Simulation summary

We ran r²SCAN+rVV10 on rhombohedral zirconium disulfide [R3̄m] and found that its average volume per atom is 23 Å³/atom.

We ran r²SCAN+rVV10 on hexagonal strontium palladium oxide SrPdO₃ [P6₃/mmc] (keeping the SrNiO₃ lattice) and found that its computed minimum direct band gap is 1.317 eV.

When tetragonal intermetallic PdNi₂In [P4/mmm] (biaxial ε∥ = -1%, (001) plane) is calculated with r²SCAN, the lattice parameter a is 3.806 Å, the c-axis lattice parameter is 3.811 Å, the crystal density is 10.19 g/cm³, the average nearest-neighbour interatomic distance is 2.691 Å, the minimum first-shell distance around In is 2.691 Å and the d_max from In to its first coordination shell is 2.693 Å.

When monoclinic tantalum platinum selenide TaPt₃Se₈ [C2/m] (under an applied pressure of 2 GPa) is calculated with r²SCAN+rVV10, the density of states within about 0.4 eV of the Fermi energy is 0.291 states/eV per atom.

When monoclinic intermetallic Mn₃Fe₃Co₂Ni₄ [P2/m] is calculated with GGA-PBEsol, the magnetic moment per atom is 2.0 Bohr magnetons per atom.

We ran LAK on CdSiAs2 [Amm2] and found that its density of states within about 0.4 eV of the Fermi energy is 0.224 states/eV per atom.

When tetragonal titanium lead silicide Ti₅PbSi₂ [I4/mcm] is calculated with r²SCAN, the density of states within about 0.4 eV of the Fermi energy is 1.096 states/eV per atom.

We ran PBEsol+DMFT on tetragonal vanadium sulfide V₅S₄ [I4/m] ([001] axis strained uniaxially by +1%) and found that its long-time d-shell moment in the paramagnet (maximum over sites) is 0.248 μB, its largest instantaneous d-electron local moment is 1.863 μB and its quasiparticle mass enhancement factor m*/mb is 1.322.

We ran GLLB-SC on zinc-blende gallium nitride [F4̄3m] ([110] axis strained uniaxially by -0.8%) and found that its hole conductivity effective mass (directional harmonic mean) is 0.422 m_0. As measured, unstrained GaN (hexagonal, P63mc) has a hole mass of 0.8 m_e (300 K).

When monoclinic platinum silicide [C2/m] is calculated with N12, the computed energy gap is 0.0 eV. As measured, PtSi (B31, Pnma) has a band gap of 0 eV (a metal, no gap).

When tetragonal intermetallic Sr₂Rh₄NiSn₃ [P4̄m2] is calculated with MACE-MPA-0 (machine-learned potential) (remark: without LO-TO splitting), the highest phonon wavenumber at q = 0 (without LO–TO splitting) is 200 cm⁻¹.

When rhombohedral scandium silver manganese selenide Sc₃Ag₃MnSe₈ [R3̄m] is calculated with r²SCAN, the lattice parameter a is 7.694 Å, the c-axis lattice parameter is 20.07 Å, the crystal density is 5.544 g/cm³ and the average nearest-neighbour interatomic distance is 2.664 Å.